Simulation summary

We ran HSE06 hybrid DFT on monoclinic Cd2Hg2SeS2Te (space group Pm) (-2% uniaxial strain along [010]) and found that its calculated direct gap Eg,dir is 0.209 eV.
When SrBiAsO6 (space group P312) (+2.4% biaxial strain in the (0001) plane) is calculated with DSH, the calculated direct gap Eg,dir is 4.355 eV.
When rhombohedral Sr2LaTaO6 (space group R-3) is calculated with B3LYP, the calculated direct gap Eg,dir is 5.771 eV, the G_VRH is 53.38 GPa, the E_Hill is 140.0 GPa, the second-order elastic constant C11 is 223.6 GPa, the second-order elastic constant C12 is 101.2 GPa and the second-order elastic constant C13 is 70.62 GPa.
When Ag3VO4 (space group Imm2) is calculated with r2SCAN meta-GGA (remark: doubtful: the gap is so narrow that the bands may be crossed or inverted), the calculated direct gap Eg,dir is 0.686 eV.
When RbBeP (space group P-6m2) (on the lattice of RbBeAs) is calculated with HSE06 hybrid DFT, the calculated direct gap Eg,dir is 1.806 eV.
When orthorhombic ordered GaP0.6Sb0.4 (space group Imm2) is calculated with HSE06 hybrid DFT, the calculated direct gap Eg,dir is 0.982 eV.
We ran HSE06 hybrid DFT on trigonal CdZn5S4Se2 (space group P3m1) (+6.75% shear strain between [0001] and [11-20]) and found that its calculated direct gap Eg,dir is 2.405 eV, its strain energy is 7.489 meV/atom and its shear stress is 1.615 GPa.
We ran MS0 on orthorhombic LaAuOS (space group Cmme) and found that its calculated direct gap Eg,dir is 1.078 eV.